At the OFR2 level, Li2Ba2ThS5 [#12] (remark: doubtful: it includes the strain energy of another functional's geometry) shows a formation energy of -2.03 eV per atom.

According to r²SCAN, the Hf4TiN5(110) surface [#87] (5.0 Å film) has a work function of 2.83 eV.